Simulation summary

Formula; Method; Transition-state Ru–H bond length for the bond being broken [Å]; abs(ν_imag) at the TS, rigid slab [cm-1]; Q_ads^TS (Bader, net) [e]; ZPE correction to E_a,fwd [eV]
surface decomposition of RuH(PF3)3* to Ru(PF3)3* + H* on the Al termination of RuAl(100); rev-vdW-DF2; 2.02; 953; -1.87; -0.09
RuH(PF2)2(PF3)* dissociation to Ru(PF2)2(PF3)* + H* at the (0001) surface of ruthenium; rev-vdW-DF2; 3.16; 399; -0.49; -0.01
RuH2* dissociation to RuH* + H* over the Ru/Si-terminated CsCl-type RuSi(110) slab; rev-vdW-DF2; 2.45; 146; -0.91; -0.05